Calculated properties

CdZnS<sub>2</sub> [P3m1] / HISS / theoretical E<sub>g</sub>^dir 2.829 eV
TeO<sub>3</sub> [R-3c] / GW (G0W0@HSE06) / theoretical E<sub>g</sub>^dir 3.933 eV